Computed values

Q: What does DFT-HSE06 give for a regular Si atom (as a self-trapping site) near the interface of La-doped HfO2/SiO2 on Si(001) (1.6 Å into the amorphous SiO2 from interface 2, the first interface of SiO2 with HfO2, at a site bonded to 4 O, Fermi level at the VBM of Si) (remark: one site in one model; not checked against measurements)?
A: The formation energy from the neutral site as built (charge 0) is 0.00 eV.

Q: What does DFT-HSE06 give for a regular In atom (as a self-trapping site) near the interface of amorphous HfO2 on amorphous In3GaZn2O8 (3.1 Å into the amorphous In3GaZn2O8 from interface 1, at a site bonded to 5 O, Fermi level at the VBM of amorphous In3GaZn2O8) (remark: one site in one model; not checked against measurements)?
A: The formation energy from the neutral site as built (charge 0) is 0.00 eV.